First-principles data

Crystal & Case & Method & Remark & lg(k$_{rev}$/s⁻¹), T = 250 °C & log10 of the reaction probability per surface collision at 250 °C \\
\hline
bare Ru(0001) slab & reaction Hf(NMe2)4 → C8H23HfN4* + H* (by C-H scission; Hf(NMe2)4 = tetrakis(dimethylamido)hafnium) at a full inhibitor layer of hexamethyldisilazane (bound by SiMe3(NHSiMe3) → Si2C6H18N* + ½ H2; 1.9 per nm²), less one molecule per cell,, A = 1.57 nm², P = 10 Pa & transition-state theory on r2SCAN+rVV10 & not checked against measurements; other bonds change too; with estimated vibrations & 4.3 & 0.0 \\